Simulation summary

- LaB3N4 (P-62c): HSE06 hybrid DFT calculated band gap Eg 2.7 eV
- SnGe9Si6 (F-43m): HSE06 with spin-orbit coupling spin–orbit lowering of the HSE06 gap Eg 0.10 eV
- Ni9GeIr4Te25 (P3): r2SCAN meta-GGA shear modulus 16 GPa, Young modulus 41 GPa
- Hf3Zr3O10Se2 (Pc): r2SCAN+rVV10 E_form -3.4 eV per atom